{"formula": "BaNi2Si", "sg": "Pmmn", "case": "(100) slab, 10.0 Å film", "xc": "LDA", "remark": "doubtful: it includes the strain energy of another functional's geometry", "surface formation energy [J m-2]": 1.3}
{"formula": "RuIr", "sg": "P-3m1", "case": "(10-10) surface, 9.4 Å film", "xc": "r2SCAN+rVV10", "remark": "doubtful: it includes the strain energy of another functional's geometry", "surface formation energy [J m-2]": 3.4}
{"formula": "MoSi2-type Au2Al", "sg": "I4/mmm", "case": "(100) slab, 6.7 Å film", "xc": "LDA", "remark": "doubtful: it includes the strain energy of another functional's geometry", "surface formation energy [J m-2]": 1.5}
{"formula": "La3Ga2Ge4", "sg": "C2/m", "case": "(010) slab, 8.5 Å film", "xc": "r2SCAN", "surface formation energy [J m-2]": 0.8}
{"formula": "Ti4FeRh", "sg": "P4/mmm", "case": "(110) surface, 8.5 Å film", "xc": "HSE06", "remark": "doubtful: it includes the strain energy of another functional's geometry", "surface formation energy [J m-2]": 2.3}
{"formula": "YScCSe", "sg": "R3m", "case": "(11-20) surface, 3.6 Å film", "xc": "HISS", "remark": "doubtful: it includes the strain energy of another functional's geometry", "surface formation energy [J m-2]": 1.1}
{"formula": "ZrRhAg2", "sg": "I4/mmm", "case": "(100) slab, 5.7 Å film", "xc": "r2SCAN", "surface formation energy [J m-2]": 1.9}
{"formula": "Sc3Zn4Si2", "sg": "P-62m", "case": "(10-10) slab, 5.6 Å film", "xc": "HISS", "remark": "doubtful: it includes the strain energy of another functional's geometry", "surface formation energy [J m-2]": 1.7}
{"formula": "Hg", "sg": "P63/mmc", "case": "(10-11) slab, 10.0 Å film", "xc": "HSE06", "remark": "doubtful: it includes the strain energy of another functional's geometry", "surface formation energy [J m-2]": 0.1}
{"formula": "LiVSe2", "sg": "R3m", "case": "(11-20) slab, 6.7 Å film", "xc": "PET-OMAD-S+D3(BJ) (machine-learned potential)", "surface formation energy [J m-2]": 1.6}
{"formula": "Mn5FeCo6", "sg": "Cmmm", "case": "(010) surface, 6.0 Å film", "xc": "r2SCAN+rVV10", "remark": "doubtful: it includes the strain energy of another functional's geometry", "surface formation energy [J m-2]": 2.7}
{"formula": "TaMo2", "sg": "P4/mmm", "case": "(110) slab, 6.7 Å film", "xc": "SevenNet-0 (machine-learned potential)", "surface formation energy [J m-2]": 2.5}
{"formula": "Sc3IrGa2Al3", "sg": "P-62m", "case": "(10-10) slab, 5.7 Å film", "xc": "PET-OMat-S (machine-learned potential)", "surface formation energy [J m-2]": 1.4}
{"formula": "Y2RhNiAl", "sg": "Imm2", "case": "(100) slab, 8.2 Å film", "xc": "r2SCAN", "surface formation energy [J m-2]": 1.5}
{"formula": "MnFe2Ni3", "sg": "C2/m", "case": "(100) slab, 7.4 Å film", "xc": "r2SCAN", "surface formation energy [J m-2]": 2.3}
{"formula": "VIr8Ni2", "sg": "C2/m", "case": "(100) slab, 19.5 Å film", "xc": "r2SCAN", "surface formation energy [J m-2]": 2.8}
{"formula": "Pt4Cu5Al", "sg": "P-1", "case": "(100) slab, 8.4 Å film", "xc": "HSE06", "remark": "doubtful: it includes the strain energy of another functional's geometry", "surface formation energy [J m-2]": 1.8}
{"formula": "perovskite LuGaO3", "sg": "Pnma", "case": "(100) slab, 11.0 Å film", "xc": "LDA", "remark": "doubtful: it includes the strain energy of another functional's geometry", "surface formation energy [J m-2]": 1.7}
{"formula": "Y4Ir2Pd", "sg": "R-3m", "case": "(10-11) surface, 4.1 Å film", "xc": "r2SCAN", "surface formation energy [J m-2]": 1.2}
{"formula": "RaSnF6", "sg": "R-3", "case": "(11-20) slab, 3.8 Å film", "xc": "PET-MAD-S 1.6+D3(BJ) (machine-learned potential)", "surface formation energy [J m-2]": 0.5}
{"formula": "GaSb", "sg": "I-4m2", "case": "(100) slab, 5.5 Å film", "xc": "PBEsol", "surface formation energy [J m-2]": 0.3}
{"formula": "YSc2Te4", "sg": "C2/m", "case": "(001) slab, 12.8 Å film", "xc": "HSE06", "remark": "doubtful: it includes the strain energy of another functional's geometry", "surface formation energy [J m-2]": 0.9}
{"formula": "Li2SrAsH", "sg": "Cmcm", "case": "(100) slab, 8.4 Å film", "xc": "LDA", "remark": "doubtful: it includes the strain energy of another functional's geometry", "surface formation energy [J m-2]": 0.8}
{"formula": "Nb10Ge7", "sg": "P-31m", "case": "(10-11) slab, 8.4 Å film", "xc": "PBEsol", "surface formation energy [J m-2]": 2.1}